First-principles data

trigonal CaLaAl2Si2 (calcium lanthanum aluminum silicide) (P-3m1, No. 164) was studied in DFT-LDA, where its electronic DOS in a window of about ±0.4 eV centered on the Fermi energy equals 0.444 states/eV per atom.
Cd incorporated on the Ag sublattice (CdAg) in tetragonal AgCuGeTe4Zn (I-4, No. 82) (20% Cd) was studied in TASK, where its electronic DOS in a window of about ±0.4 eV centered on the Fermi energy equals 0.165 states/eV per atom.
ErNiC2 (Amm2) was studied in GGA-PBEsol, where its atomic volume equals 11.7 Å^3/atom.
W incorporated on the Ni sublattice (WNi) in hexagonal intermetallic Co3Ni (P63/mmc, No. 194) (1 in 6) was studied in r2SCAN meta-GGA, where its electronic DOS in a window of about ±0.4 eV centered on the Fermi energy equals 0.748 states/eV per atom, its spin polarisation in the vicinity of the Fermi level equals -55.48 %, its total magnetization of the cell equals 32.76 μB and its largest single-site spin moment (m_max) equals 1.917 μB.
tetragonal intermetallic MoAl (P4/nmm, No. 129) was studied in SevenNet-l3i5 (machine-learned potential), where its atomic volume equals 15.4 Å^3/atom.
Within HSE06+D3(BJ), a two-dimensional (2D) nanosheet of monoclinic Br2OY2 (C2/m, No. 12) (2 layers) (remark: doubtful: this k-mesh is coarse for a metal) is found to have a CBM depth below vacuum of 4.02 eV.
Within GGA-PBEsol, Pd incorporated on the Ge sublattice (PdGe) (site 1 of 3) in trigonal IrGe4 (iridium germanide) (P3121, No. 152) (1 in 24) is found to have an electronic DOS in a window of about ±0.4 eV centered on the Fermi energy of 0.311 states/eV per atom.
Pt incorporated on the Ru sublattice (PtRu) (7-fold site) in trigonal Co4Ge2Ru3Si2 (P3m1, No. 156) (1 in 9) was studied in vdW-DF2, where its electronic DOS in a window of about ±0.4 eV centered on the Fermi energy equals 1.024 states/eV per atom, its spin polarisation in the vicinity of the Fermi level equals -13.37 % and its largest single-site spin moment (m_max) equals 1.136 μB.
Within r2SCAN meta-GGA, Sn incorporated on the Zr sublattice (SnZr) (site 2 of 2) in hexagonal C2InSeZr4 (P-6m2, No. 187) (1 in 16) is found to have an electronic DOS in a window of about ±0.4 eV centered on the Fermi energy of 0.296 states/eV per atom.
In incorporated on the Ru sublattice (InRu) in B2 RuTi (Pm-3m, No. 221) (1 in 16) was studied in r2SCAN meta-GGA, where its lattice parameter along the a axis equals 3.084 Å, its mean dopant–neighbour distance over the 8 closest atoms equals 2.752 Å and its volumetric strain based on volume per atom equals 1.643 %.
Cd substituting for Au in Hf3Ir2Au3 (P-62m) (1 in 9) was studied in DFT-LDA (remark: doubtful), where its electronic DOS in a window of about ±0.4 eV centered on the Fermi energy equals 0.505 states/eV per atom.
Within r2SCAN meta-GGA, Sn substituting for In in Sr2AuIn6 (P-3m1) (1 in 36) (remark: doubtful: the k-mesh, or the interpolation on it, may be too coarse) is found to have a substitution energy E_sub of -0.09 eV.
The (11-20) face of rhombohedral AsBa2GePt6 (R-3m, No. 166) (13.4 Å film) was studied in r2SCAN meta-GGA, where its specific surface energy equals 0.88 J/m2.
Within GGA-PBEsol, the (100) surface of Rh5Ge2Si (Pbam) (10.7 Å film) is found to have an electronic DOS in a window of about ±0.2 eV centered on the Fermi energy of 0.692 states/eV per atom.
Within AM05, Cd substituting for Ag (site 2 of 2) in MgAg2AsS4 (I-4) (1 in 8) (remark: doubtful: it includes the strain energy of another functional's geometry) is found to have a substitution energy E_sub of -0.93 eV.
Within r2SCAN meta-GGA, Ti2Al5 (I4/mmm) is found to have a lattice parameter along the a axis of 2.830 Å and a unit-cell parameter c of 28.29 Å.
Zn2HgIn3P3S3 (Cm) was studied in r2SCAN meta-GGA, where its conduction-band effective mass equals 0.12 mₑ.
Mo incorporated on the Hf sublattice (MoHf) in cubic Ba2YHfO6 (barium yttrium hafnium oxide) (Fm-3m, No. 225) (1 in 4) was studied in r2SCAN meta-GGA (remark: doubtful: the cells may be in different spin or electronic states, so their differences needn't come from the stated change), where its substitution energy E_sub equals -0.24 eV.
The (110) surface of TiPd3Zn2 (P4/mmm) (8.1 Å film) was studied in HSE06 hybrid DFT, where its electronic DOS in a window of about ±0.2 eV centered on the Fermi energy equals 0.363 states/eV per atom, its spin polarisation in the vicinity of the Fermi level equals 9.92 % and its largest single-site spin moment (m_max) equals 1.218 μB.
Within GW (G0W0 from HSE06), Te substituting for Cl in PbCO2Cl (C2/m) (1 in 8) (remark: doubtful) is found to have a calculated maximum bandgap in the neighbourhood of the Fermi energy of 2.163 eV.
A neutral Zn-site vacancy (VZn) (site 4 of 5) in monoclinic Cd5S8Se2Zn5 (Cm, No. 8) (40-atom cell) was studied in r2SCAN+D3(BJ) (remark: doubtful: the moment doesn't fit the electron count, so bands are partly filled on this k-mesh), where its total magnetization of the cell equals 1.218 μB and its largest single-site spin moment (m_max) equals 0.226 μB.
Within rev-vdW-DF2, the (110) face of cubic intermetallic MgAg2Cu (Fm-3m, No. 225) (4.4 Å film) (remark: doubtful) is found to have an electronic DOS in a window of about ±0.2 eV centered on the Fermi energy of 0.417 states/eV per atom.
Within r2SCAN meta-GGA, a neutral Li interstitial in MoTiTe4 (P-6m2) (24-atom cell, from the pure elements) (remark: doubtful: it includes the strain energy of another functional's geometry) is found to have a ΔE_f of -1.17 eV.
Within GGA-PBEsol, the (100) face of monoclinic intermetallic CrCo5 (C2/m, No. 12) (7.3 Å film) (remark: doubtful) is found to have a specific surface energy of 3.12 J/m2.